Simulation summary

AlAsP (P fraction 0.375)–In0.4375Al0.125Ga0.4375P heterointerface, (110) orientation, at the in-plane lattice constant of GaAs
functional: HSE06 + SOC
barrier height for electrons going from AlAs0.625P0.375 to In0.4375Al0.125Ga0.4375P: 0.269 eV
barrier height for holes going from AlAs0.625P0.375 to In0.4375Al0.125Ga0.4375P: -0.135 eV
calculated energy gap of AlAs0.625P0.375: 1.99 eV
calculated energy gap of In0.4375Al0.125Ga0.4375P: 2.12 eV

In0.625Al0.375As0.9375Sb0.0625–InGaAs (In fraction 0.625) heterointerface, (110) orientation, at the in-plane lattice constant of InP
functional: HSE06 + SOC
barrier height for electrons going from In0.625Al0.375As0.9375Sb0.0625 to In0.625Ga0.375As: -0.407 eV
barrier height for holes going from In0.625Al0.375As0.9375Sb0.0625 to In0.625Ga0.375As: -0.0807 eV
calculated energy gap of In0.625Al0.375As0.9375Sb0.0625: 1.04 eV
calculated energy gap of In0.625Ga0.375As: 0.553 eV

β-(Al0.375Ga0.625)2O3–β-Al0.75In0.25GaO3 heterointerface, (−201) orientation, at the in-plane lattice constant of β-AlGaO3
functional: a dielectric-dependent hybrid + SOC
barrier height for electrons going from β-(Al0.375Ga0.625)2O3 to β-Al0.75In0.25GaO3: -0.124 eV
calculated energy gap of β-(Al0.375Ga0.625)2O3: 5.99 eV
calculated energy gap of β-Al0.75In0.25GaO3: 5.64 eV

β-(Al0.75In0.25)2O3–β-Ga2O3 heterointerface, (010) orientation, at the in-plane lattice constant of β-Ga2O3
functional: a dielectric-dependent hybrid + SOC
barrier height for electrons going from β-(Al0.75In0.25)2O3 to β-Ga2O3: -0.812 eV
calculated energy gap of β-(Al0.75In0.25)2O3: 6.08 eV
calculated energy gap of β-Ga2O3: 5.04 eV

AlAsSb (Sb fraction 0.4375)–GaAsSb (Sb fraction 0.4375) heterointerface, (001) orientation, at the in-plane lattice constant of InP
functional: HSE06 + SOC
barrier height for electrons going from AlAs0.5625Sb0.4375 to GaAs0.5625Sb0.4375: -0.377 eV
barrier height for holes going from AlAs0.5625Sb0.4375 to GaAs0.5625Sb0.4375: -0.485 eV
calculated energy gap of AlAs0.5625Sb0.4375: 1.55 eV
calculated energy gap of GaAs0.5625Sb0.4375: 0.690 eV

InGaP (In fraction 0.25)–gallium arsenide heterointerface, (001) orientation, at the in-plane lattice constant of GaAs0.5625P0.4375
functional: HSE06 + SOC
barrier height for electrons going from In0.25Ga0.75P to GaAs: -0.212 eV
barrier height for holes going from In0.25Ga0.75P to GaAs: -0.549 eV
calculated energy gap of In0.25Ga0.75P: 2.16 eV
calculated energy gap of GaAs: 1.40 eV

gallium antimonide–In0.4375Al0.5625As0.75Sb0.25 heterointerface, (001) orientation, at the in-plane lattice constant of GaSb
functional: HSE06 + SOC
barrier height for electrons going from GaSb to In0.4375Al0.5625As0.75Sb0.25: -0.182 eV
barrier height for holes going from GaSb to In0.4375Al0.5625As0.75Sb0.25: 0.566 eV
calculated energy gap of GaSb: 0.589 eV
calculated energy gap of In0.4375Al0.5625As0.75Sb0.25: 0.973 eV

Al0.25Ga0.75As0.875Sb0.125–InAlAs (In fraction 0.3125) heterointerface, (001) orientation, at the in-plane lattice constant of GaAs
functional: HSE06 + SOC
barrier height for electrons going from Al0.25Ga0.75As0.875Sb0.125 to In0.3125Al0.6875As: -0.0143 eV
barrier height for holes going from Al0.25Ga0.75As0.875Sb0.125 to In0.3125Al0.6875As: 0.345 eV
calculated energy gap of Al0.25Ga0.75As0.875Sb0.125: 1.42 eV
calculated energy gap of In0.3125Al0.6875As: 1.75 eV